Computed values

Within r²SCAN+rVV10, delafossite CuLaO2 is found to have a formation energy of -2.5 eV per atom.
α-GaPO4 in P3121 was studied in r2SCAN, where its formation energy equals -2.3 eV per atom. In experiments on GaPO4 (P3121), the formation enthalpy is -1413 kJ/mol (trigonal).
Within B3LYP, Tm2SiO5 in P21/c is found to have a formation energy of -3.7 eV per atom.
rock-salt PaAs was studied in r2SCAN, where its formation energy equals -1.2 eV per atom.
GaNi2Ca in Fm-3m was studied in r2SCAN, where its formation energy equals -0.1 eV per atom.
Pt4Gd3Ba in Pmmn was studied in r2SCAN, where its formation energy equals -1.1 eV per atom.
Within r2SCAN, FePuC2 in Amm2 is found to have a formation energy of -0.1 eV per atom.
Within r²SCAN+rVV10, AgRbCl2 in R-3m is found to have a formation energy of -1.3 eV per atom.
GaNiCe in Pnma was studied in r2SCAN, where its formation energy equals -0.6 eV per atom.
V2Zr3As3 in P4/nmm was studied in r²SCAN+rVV10, where its formation energy equals -1.1 eV per atom.
TiTb2N2S2 in Cmce was studied in PBEsol, where its formation energy equals -1.9 eV per atom.
Within r2SCAN, Al2AuCa in Cmcm is found to have a formation energy of -0.6 eV per atom.
Within r2SCAN, AlScLa2O6 in R-3 is found to have a formation energy of -3.7 eV per atom.
CuBaAs in P63/mmc was studied in r2SCAN, where its formation energy equals -0.9 eV per atom.
Within r2SCAN, In7Rh2Nd in I4/mmm is found to have a formation energy of -0.5 eV per atom.
Within r2SCAN, NiCuZn in P4mm is found to have a formation energy of -0.1 eV per atom.